Computed values

m-hafnia, S_O–F_O pair, charge 0, spin 1/2, on the O site with 3 Hf at a mean 2.08 Å and the O site with 3 Hf at a mean 2.08 Å, about C1 symmetry, nucleus: Hf with 7 O at 2.04 to 2.27 Å, 5.61 Å from the atom with the most spin
functional: HSE06
remark: hardly checked against measurements for such a metal; this charge is never the stable one; the orbital term is left out, and may be large; the isotropic part lacks core polarization
¹⁷⁷Hf principal hyperfine coupling constant (smallest in magnitude): 9.49 MHz
intermediate-magnitude principal value of the ¹⁷⁷Hf hyperfine tensor: 10.2 MHz
principal component of A(¹⁷⁷Hf) with the largest absolute value: 10.4 MHz

HfZrO4 (Pc), C on O's site next to Sc on Hf's site, polar orthorhombic phase, Hf and Zr in alternate (001) planes, charge +2, spin 1/2, on the O site with 1 Hf and 2 Zr at a mean 2.11 Å, about C1 symmetry, nucleus: Hf with 7 O at 2.02 to 2.30 Å and 1 C at 2.66 Å, 2.66 Å from the atom with the most spin
functional: HSE06
remark: the isotropic part lacks core polarization
¹⁷⁷Hf principal hyperfine coupling constant (smallest in magnitude): 6.53 MHz
intermediate-magnitude principal value of the ¹⁷⁷Hf hyperfine tensor: 7.12 MHz
principal component of A(¹⁷⁷Hf) with the largest absolute value: 7.98 MHz